reaction Mo(PhEt)2* → Mo(PhEt)* + PhEt* on Mo(110) precovered with 9.1 CO per nm², 1.75 nm² cell, PhEt: ethylbenzene; r²SCAN+rVV10//rev-vdW-DF2 (remark: the same calculation in rev-vdW-DF2 missed its lab check on clean surfaces' barriers; the path may rise further; any barrier to entering the layer is left out; only an estimate, as no saddle converged); apparent activation energy relative to the gas-phase reactant: -1.41 eV
reaction Ru(hfac)2(CO)2* → Ru(CF3C(O)CC(CF3)O)(hfac)(CO)2* + H* on Ru(0001) precovered with 3.8 CO per nm², 1.59 nm² cell, hfac: hexafluoroacetylacetonate; r²SCAN+rVV10//rev-vdW-DF2 (remark: the same calculation in rev-vdW-DF2 missed its lab check on clean surfaces' barriers; the barrier may be too high, as the path starts above the reactants' lowest state; any barrier to entering the layer is left out); apparent activation energy relative to the gas-phase reactant: -2.94 eV